Calculated properties

formula & space group & method & result \\
\hline
Bi2SO6 & C2/c & r²SCAN+D3(BJ) & lowest q = 0 optical phonon frequency ν$_{opt}$ (minus sign if imaginary) 65.68 cm⁻¹; average high-frequency dielectric constant 4.859; mean long-wavelength refractive index 2.204 \\
OsB & I41md & DFT-r2SCAN & ab-plane ρ × λ 9.697 10⁻¹⁶ Ω m²; ρλ along the c-axis 8.377 10⁻¹⁶ Ω m² \\